Computed values

We ran r2SCAN meta-GGA on InGa2NAs2 in Imm2 and found that its N(E) within ~0.2 eV of EF is 0.046 states/eV per atom. We ran rev-vdW-DF2 on K2Ca2SbBi in P4mm and found that its volume is 40 Å3/atom. When ScTaC2 in R-3m is calculated with DFT (PBEsol) (remark: without LO-TO splitting), the ω_max(Γ) is 715 cm⁻¹. When MgHg2MnTe4 in P-4m2 is calculated with r2SCAN meta-GGA (remark: not the ground state; without LO-TO splitting), the ω_max(Γ) is 264 cm⁻¹.